First-principles data

At the HSE06+D3 level, CaSn2O3 in Pnma, #62 shows a lattice parameter along the a axis of 5.735 Å, a b lattice parameter of 14.05 Å, a length of lattice vector c of 5.426 Å, a volumetric mass density of 4.945 g/cm3, an average nearest-neighbor distance of 2.112 Å and a mean layer spacing of 7.026 Å. At the evGW0@r2SCAN level, KCl2 in P-1, #2 shows a calculated VBM–CBM gap of 5.8 eV.